HSE06 ΔSCF on r2SCAN+rVV10 geometries run on Si0.5Ge0.5(100), with OH on each dimer's Si and H on its Ge, on alternate sides of the row, S atom (in F4S, which has no bond to the surface; bonded to 4 F) of reacted SF6 (split into F4S (with no bond to the surface) and 2 × F (on Si)), coverage 0.82 per nm² (remark: not checked against measurements; one random arrangement of the alloy; other products may be lower; less sure, as electrons probably drifted into a level that the hole pulls down; a charge-transfer final state, so the main line may lie higher) finished: S 2p3/2 binding energy shift relative to S bonded to 6 F in gas-phase SF6 = -6.20 eV
r2SCAN ΔSCF on r2SCAN+rVV10 geometries run on Si(100)-(2×1):F with F–Si–Si–F dimers, S atom (in F4S, which has no bond to the surface; bonded to 4 F) of reacted SF6 (split into F4S (with no bond to the surface) and 2 × F (on Si)), 0.85 nm⁻² coverage (remark: not checked against measurements; other products may be lower; less sure, as electrons probably drifted into a level that the hole pulls down; a charge-transfer final state, so the main line may lie higher) finished: S 2p3/2 binding energy shift relative to S bonded to 6 F in gas-phase SF6 = -4.58 eV, final-state term of ΔBE(S 2p3/2) vs. gas-phase SF6 (reference S bonded to 6 F) = -2.20 eV
r2SCAN ΔSCF on r2SCAN+rVV10 geometries run on bare Cu(111) surface, S atom (bonded to 2 C, and to 2 Cu of the surface) of intact adsorbed Et2S, 1.14 nm⁻² coverage (remark: not checked against measurements) finished: core-level S 2p3/2 binding-energy shift (relative to S bonded to 2 C in gaseous Et2S, after adding the adsorbate-free surface's work function) = 0.10 eV, initial-state part of the S 2p3/2 shift (relative to S bonded to 2 C in gaseous Et2S, after adding the adsorbate-free surface's work function) = 2.98 eV, final-state (screening) part of the S 2p3/2 shift (relative to S bonded to 2 C in gaseous Et2S, after adding the adsorbate-free surface's work function) = -2.88 eV
HSE06 ΔSCF on r2SCAN+rVV10 geometries run on rutile SnO2(110) hydroxylated to 4.7 terminal OH and 4.7 bridging OH per nm², S atom (in CH3O3S; bonded to 3 O and C; accepting an H bond from O) of the adsorbed product of the step OH* + MeSO3H → O3SMe* + H2O, 0.78 nm⁻² coverage (remark: not checked against measurements; the product may have lower forms) finished: S 2p3/2 CLS (ref.: S bonded to 3 O and C in MeSO3H gas) = -1.31 eV
r2SCAN ΔSCF on r2SCAN+rVV10 geometries run on bare α-Al2O3(0001), S atom (in F3S; bonded to 3 F, and to O of the surface) of reacted SF4 (split into F3S (on O) and F (on Al)), coverage 0.73 per nm² (remark: not checked against measurements; other products may be lower; less sure, as electrons probably drifted into a level that the hole pulls down) finished: S 2p3/2 binding energy shift relative to S bonded to 4 F in gas-phase SF4 = -2.44 eV, final-state term of ΔBE(S 2p3/2) vs. gas-phase SF4 (reference S bonded to 4 F) = -2.01 eV